clean Ir(111), Ni atom (in C3NiO3; bonded to 3 C, and to 3 Ir of the surface) of the adsorbed product of the step Ni(CO)4 → Ni(CO)3* + CO*, adsorbed at a surface density of 0.98 × 10¹⁴ per cm² by RPBE ΔSCF on r2SCAN+rVV10 geometries (remark: not checked against measurements; the product may have lower forms; less sure for a transition metal in a compound) → core-level Ni 2p3/2 binding-energy shift (relative to Ni bonded to 4 C in gaseous Ni(CO)4, after adding the adsorbate-free surface's work function) -3.32 eV
bare Ni(111), surface Ni atom (bonded to 9 Ni, and to C of the adsorbate; 0.1 Å above the adsorbate-free surface's top heavy atom; one of 4 alike) beside the adsorbed product of the step CoCp(CO)2 → Co(C5H5)(CO)* + CO*, coverage 1.20 per nm² by RPBE ΔSCF on r2SCAN+rVV10 geometries (remark: its lab check passed, but had no case like this; the product may have lower forms; about the mean of a spin-split line) → core-level Ni 2p3/2 binding-energy shift (relative to the substrate's own line) 0.05 eV